First-principles data

an O vacancy near the interface of SiO2 on Si(110), 3.4 Å into the amorphous SiO2 from interface 2, at a site bonded to 2 Si
functional: HISS
remark: one site in one model; a metastable level in HSE06; the carrier is trapped on other atoms nearby; its rebonding leaves an atom further out short of a bond; the same calculation in HSE06 missed its lab check
trap energy ET − EV for the +2/+1 transition, referenced to the Si valence band: 0.53 eV

interstitial O near the interface of Hf0.5Zr0.5O2/SiO2 on Si(001), 0.9 Å into the amorphous SiO2 from interface 1, the upper (001) face of Si against SiO2, bonded to 2 Si at charge +1, bonded to 2 Si at charge -2
functional: TASK
remark: one site in one model; one charge is only metastable; its rebonding leaves an atom further out short of a bond; the defect moves or rebonds away from this site; not converged with the cell's size; the same calculation in HSE06 missed its lab check
trap energy ET − EV for the +1/0 transition, referenced to the Si valence band: -0.15 eV

O interstitial near the HfO2–Si(001) interface, 0.7 Å into the Si from interface 1, the upper (001) face of Si against HfO2, bonded to 2 Hf + 1 Si at charge 0, bonded to 3 Hf at charge -2
functional: TASK
remark: one site in one model; a metastable level in HSE06; includes a wider rearrangement of the stack; its rebonding leaves an atom further out short of a bond; not converged with the cell's size; its depth differs with its charge; the same calculation in HSE06 missed its lab check
trap energy ET − EV for the -1/-2 transition, referenced to the Si valence band: 0.12 eV

a Si vacancy near the interface of Si3N4 on Si(001), 2.5 Å into the Si from interface 1, at a site bonded to 4 Si
functional: HSE06
remark: one site in one model; includes a wider rearrangement of the stack; the carrier is trapped on other atoms nearby; its rebonding leaves an atom further out short of a bond; not converged with the cell's size; this method missed its lab check
trap energy ET − EV for the +1/0 transition, referenced to the Si valence band: 0.43 eV
EC − Et (+1/0, Si): 0.70 eV
thermodynamic transition level ε(+1/0) relative to the valence band maximum of amorphous Si3N4: 1.95 eV
trap depth below the conduction band of amorphous Si3N4, +1/0 transition: 2.49 eV
trap energy ET − EV for the 0/-1 transition, referenced to the Si valence band: 0.65 eV
EC − Et (0/-1, Si): 0.48 eV

vacant O site near the interface of the ZrO2/SiO2 stack on the (001) face of Si, 0.4 Å into the amorphous SiO2 from interface 3, the second interface of SiO2 with ZrO2, at a site bonded to 1 Si + 2 Zr
functional: HSE06
remark: one site in one model; one charge is only metastable; this method missed its lab check
trap energy ET − EV for the +2/0 transition, referenced to the Si valence band: -0.11 eV
EC − Et (+2/0, Si): 1.23 eV
thermodynamic transition level ε(+2/0) relative to the valence band maximum of amorphous ZrO2: 3.19 eV
trap depth below the conduction band of amorphous ZrO2, +2/0 transition: 1.87 eV
thermodynamic transition level ε(+2/0) relative to the valence band maximum of amorphous SiO2: 3.74 eV
trap depth below the conduction band of amorphous SiO2, +2/0 transition: 3.74 eV

vacant O site near the interface of the HfO2/SiO2 stack on the (001) face of Si, 4.6 Å into the amorphous HfO2 from interface 3, the second interface of SiO2 with HfO2, at a site bonded to 3 Hf
functional: HISS
remark: one site in one model; a metastable level in HSE06; includes a wider rearrangement of the stack; not converged with the cell's size; a lower structure may be missing; the same calculation in HSE06 missed its lab check
trap energy ET − EV for the +2/+1 transition, referenced to the Si valence band: 1.40 eV

near-interface Si vacancy in Si2N2O/Si(001), 3.5 Å into the Si from interface 2, at a site bonded to 4 Si
functional: TASK
remark: one site in one model; includes a wider rearrangement of the stack; the carrier is trapped on other atoms nearby; the same calculation in HSE06 missed its lab check
trap energy ET − EV for the -1/-2 transition, referenced to the Si valence band: 0.76 eV

H-decorated C_Si near the (001) Si–Si4O5N2 interface, 3.5 Å into the Si from interface 1
functional: TASK
remark: one site in one model; the same calculation in HSE06 missed its lab check
trap energy ET − EV for the 0/-1 transition, referenced to the Si valence band: 0.92 eV